At the r²SCAN+rVV10 level, C32H34N2O2Te2 [P-1] shows a formation enthalpy of -0.11 eV per atom.